Calculated properties

* Ba2NiScPO3 in P4/nmm: GGA-PBEsol density 5.67 g/cm³, energy above competing phases -8 meV/atom, states at Fermi level 0.20 per eV per atom
* Cu5Sm4P7 in No. 121: r²SCAN density 6.73 g/cm³, energy above competing phases 78 meV/atom, states at Fermi level 0.15 per eV per atom
* L21 SnTiNi2: GGA-PBEsol density 8.56 g/cm³, energy above competing phases 36 meV/atom, states at Fermi level 0.62 per eV per atom [expt.: density = 8.35 g/cm³ (AlCu2Mn type, powder, X-ray density)]
* La4As3S in No. 65: r2SCAN+rVV10 density 5.94 g/cm³, energy above competing phases 3 meV/atom, cohesive energy 5.66 eV/atom, states at Fermi level 0.25 per eV per atom
* Hf4ON in No. 14: r²SCAN density 13.49 g/cm³, energy above competing phases 41 meV/atom, cohesive energy 7.13 eV/atom, states at Fermi level 0.43 per eV per atom
* Bi8CoSi7O28 in P1: r²SCAN density 6.40 g/cm³, energy above competing phases 64 meV/atom, cohesive energy 5.17 eV/atom
* Al2Ti5C3 MAX phase: r²SCAN density 4.16 g/cm³, energy above competing phases 0 meV/atom, cohesive energy 6.18 eV/atom, states at Fermi level 0.31 per eV per atom
* Mn2CuAl3 in Cmmm: r²SCAN density 5.22 g/cm³, energy above competing phases 9 meV/atom, cohesive energy 3.81 eV/atom, states at Fermi level 0.30 per eV per atom
* BiInSe3 in R3m: r2SCAN+rVV10 density 6.84 g/cm³, energy above competing phases 4 meV/atom, cohesive energy 3.19 eV/atom
* Hg5Te4Se in No. 160: r2SCAN+rVV10 density 7.88 g/cm³, energy above competing phases 14 meV/atom, cohesive energy 1.81 eV/atom, states at Fermi level 0.01 per eV per atom
* CdCu2SiTeSe3 in No. 8: r2SCAN+rVV10 density 5.61 g/cm³, energy above competing phases 18 meV/atom, cohesive energy 3.51 eV/atom
* La5GeS4 in No. 87: r2SCAN+rVV10 density 5.64 g/cm³, energy above competing phases 1 meV/atom, cohesive energy 5.96 eV/atom, states at Fermi level 0.44 per eV per atom
* Ti7InN8 in No. 225: r²SCAN density 5.89 g/cm³, energy above competing phases 184 meV/atom, cohesive energy 6.15 eV/atom, states at Fermi level 0.47 per eV per atom
* Ta5NbC4 in C2/m: r²SCAN density 13.49 g/cm³, energy above competing phases 85 meV/atom, cohesive energy 8.29 eV/atom, states at Fermi level 0.23 per eV per atom
* Cu3Ti3O in No. 227: r²SCAN density 6.68 g/cm³, energy above competing phases 4 meV/atom, cohesive energy 4.99 eV/atom, states at Fermi level 0.59 per eV per atom
* MoAs2O7 in No. 14: r2SCAN+D4 density 4.22 g/cm³, energy above competing phases 4 meV/atom